Calculated properties

Formula	System	Theory	Remark	Result
the gas-phase dissociative ionization e⁻ + HfMeCl → HfCl + CH3⁺ + 2 e⁻	-	B2GP-PLYP-D3(BJ)//ωB97X-D3(BJ)	not checked against measurements; spin-contaminated	thermodynamic threshold energy at 0 K 12.84 eV
the reaction Ru(CO)3* → Ru(CO)2* + CO* on Ru/Si-terminated CsCl-type RuSi(110)	-	optB88-vdW//rev-vdW-DF2	this method puts whole depositions too far uphill	ΔE of reaction with adsorbates at infinite separation -0.19 eV
amorphous indium gallium oxide with an atomic In:Ga ratio of 1:2	O atom (bonded to 1 In and 2 Ga; 3.52 Å from the defect) at an O vacancy holding one H (charge +1; as H on metal; the missing O was bonded to 4 In; nearest metals In at 2.1 Å, In at 2.2 Å, In at 2.3 Å, Ga at 3.3 Å and In at 3.6 Å)	r2SCAN	such values missed their lab check; a learned potential made the glass	C_Q(¹⁷O) 6.37 MHz; EFG tensor asymmetry 0.41
Ir(111) (clean surface)	Ta atom (in Cl4Ta; bonded to 4 Cl, and to 3 Ir of the surface) of the adsorbed product of the step TaCl5 → TaCl4* + Cl*, coverage 0.98 per nm²	r2SCAN ΔSCF on r2SCAN+rVV10 geometries	its lab check passed, but had no case like this; its calibration, in a metal, may not carry over; the product may have lower forms; less sure for a transition metal in a compound	tantalum 4f7/2 electron binding energy below the Fermi level after calibration against a single experimental peak 24.47 eV
antimony-doped germanium (Fd-3m) with a substitutional dopant concentration of 8.1×10²⁰ cm⁻³ (1.85 at.%)	periodic array of neutral dopants, at the undoped r2SCAN lattice, no spin-orbit coupling, conduction band edge taken at L	HSE06 on r2SCAN geometries	not checked against measurements; the band edge that is followed isn't the host's outermost in this method	calculated forbidden energy gap of the dopant-free host 0.752 eV
amorphous mixed oxide of indium, gallium and zinc in the atomic proportions 1:2:1	O atom (bonded to 2 Ga and 1 Zn at 1.84 to 1.95 Å), defect-free, quenched sample 1	LAK on r2SCAN geometries	such values missed their lab check; a learned potential made the glass	C_Q(¹⁷O) 4.60 MHz
the gas-phase ion-pair formation e⁻ + Rh(SiH3)(CO)3 → Rh(CO)3⁻ + SiH3⁺ + e⁻	-	ωB97M-V//ωB97X-D3(BJ)	not checked against measurements	thermodynamic threshold energy at 0 K 8.73 eV
amorphous mixed oxide of indium, gallium and zinc in the atomic proportions 2:1:1	O atom (neighbours Ga at 2.01 Å (which has 5 O), In at 2.03 Å (4 O), In at 2.27 Å (5 O), In at 2.27 Å (5 O); 2.59 Å from the defect) at an O vacancy (charge 0; the missing O was bonded to 4 In; nearest metals In at 1.7 Å, In at 1.9 Å, In at 2.4 Å, In at 2.7 Å and In at 3.6 Å), 1 eV broadening, energy scale calibrated to ZnO's measured peak	r2SCAN with a full core hole	such values missed their lab check; a learned potential made the glass	oxygen K-edge XAS onset (0.25 Mb cross-section threshold) 531.41 eV; O K-edge XAS centroid (528–548 eV) 538.34 eV; O K-edge XAS peak position (1st of 3 peaks) 532.5 eV; O K-edge absorption peak energy (2nd of 3 peaks) 534.8 eV; oxygen K-edge NEXAFS peak position (3rd peak out of 3) 537.6 eV